| formula | space group | method | remark | result | experiment |
|---|---|---|---|---|---|
| La6VN | P-1 | r2SCAN | the magnetic order is undecided | net magnetic moment 0.24 μB per atom | - |
| orthorhombic Fe1 Y1 | Pnma | PBEsol | - | bulk modulus 87 GPa | - |
| TaCoSi2 | Cmce | r2SCAN | - | volume 12.8 Å³ per atom | - |
| tetragonal B2 Fe2 Nd1 Y1 | P4mm | r2SCAN | - | formation energy -0.28 eV per atom | - |
| YAlCO | P63mc | r2SCAN | - | formation energy -1.84 eV per atom | - |
| Co2RuIr | I-4m2 | r2SCAN | - | formation energy 0.12 eV per atom | - |
| NbV2O6 | P1 | r2SCAN+U | - | volume 11.4 Å³ per atom | - |
| orthorhombic O3 V2 | Pna2<sub>1</sub> | r2SCAN+U | - | shear modulus 68 GPa; Young's modulus 182 GPa | O3 V2 (α-Al2O3 type (trigonal), R-3c): shear modulus = 80.18 GPa (single crystal, 273 K, Hill average, ultrasonic pulse) |